Calculated properties

the gas-phase insertion YCl3 + SiCl2 → Y(SiCl3)Cl2 by ωB97X-D3(BJ) → length of the first reactant's yttrium–chlorine bond undergoing reaction 2.43 angstrom, Mayer bond order in reactant 1 of the Y–Cl bond involved in the reaction 1.02, atomic charge of Y in the first reactant from Hirshfeld population analysis 0.87 e